crystal; space group; system; theory; result
barium yttrium oxide; No. 63; -; GGA-PBEsol; volume per atom 15.4 A^3/atom
Hf2NSc; No. 194; +2.4% strain along [11-20], no Poisson relaxation; HSE06; computed band gap 0.00 eV